Simulation summary

crystal  space group  case  theory  remark  result
InGaZnO4 (R3m) containing 3.1×10²¹ cm⁻³ of Nb_In defects (25% of In sites)  -  crystal with Ga and Zn in separate layers, periodic array of neutral dopants, at the undoped r2SCAN lattice, site symmetry 3m, no spin-orbit coupling  TASK on r²SCAN geometries  not checked against measurements; another form is close in energy, and other methods may prefer it; dopant states pin the Fermi level, so the carrier count is an estimate  Fermi energy measured from the bottom of the conduction band for rigid filling of the undoped host bands with as many electrons 0.918 eV; DOS(EF) of the pristine host under equivalent rigid-band electron doping 1.5e+21 per eV per cm³
GaCu2Ba  No. 166  relaxed using the r2SCAN functional  r²SCAN  -  average carrier speed at the Fermi level 8.02 ×10⁵ m/s
[In(C4H4O6)(H2O)4]⁺ in aqueous solution  -  octahedral, singlet, ligand bound by 1 alcohol O and 1 carboxyl O, protonated at alcohol O and carboxyl O; ligand, in any protonation state: L-tartrate  B3LYP-D4/C-PCM with no outer waters  -  O–H distance for the bond involving the most positive hydrogen atom 0.974 Å; ZPVE 501.8 kJ mol⁻¹; CN(In) 6
β-gallium oxide  -  Ag-for-Ga substitution, at the Ga site with 6 O neighbors (average distance 2.00 Å), spin moment 1 μB in the -1 charge state and 0 μB in the -2 charge state  r²SCAN  -  generalised configuration coordinate offset ΔQ between the -1 and -2 charge states 4.00 amu^½ Å; largest atom displacement on changing charge state, -1/-2 0.33 Å
gaseous LaCl3  -  name: lanthanum trichloride  ωB97M-V//ωB97X-D3(BJ)  -  La 5d character of the excess-electron orbital in the relaxed anion 47 %; La 6s character of the excess-electron orbital in the relaxed anion 42 %; added-electron orbital character not attributable to occupied free-atom shells (geometry-optimized anion) 10 %; rms radius of the added electron's orbital at the anion equilibrium geometry 2.3 Å
subsurface interstitial F under the Al/Ni-terminated NiAl(110) surface  -  1.4 F atoms/nm², most stable site 2.15 to 4.3 Å deep  rev-vdW-DF2  -  frequency ν of the softest of the three localized F modes with the host held fixed 270 cm-1; ν_mid(F) (middle of 3 modes, fixed host) 302 cm-1; highest of the three vibrational frequencies of F (host atoms fixed) 423 cm-1
polar orthorhombic (Pca21) Hf0.5Zr0.5O2 with Al on 6.25% of the cation sites and compensating vacancies on 1.56% of the O sites  -  (001) film at -3% biaxial strain, one quasi-random Hf15Zr15Al2O63 cell, uniform polarization reversal with oxygen crossing the cation planes, through Pbcm  r²SCAN+rVV10  not checked against measurements  ferroelectric switching barrier 101.6 meV per formula unit; energy of the polarization-reversed state with respect to the starting state, for a fixed dopant arrangement 15.4 meV per formula unit; spontaneous polarization Ps (half the switched charge along c) 70.4 μC cm⁻²
gas-phase dissociative ionization e⁻ + HfCl4(OMe2) → HfCl4⁺ + Me2O + 2 e⁻  -  -  PBE0-D3(BJ)//ωB97X-D3(BJ)  not checked against measurements  reaction threshold energy from thermochemistry at 0 K 11.92 eV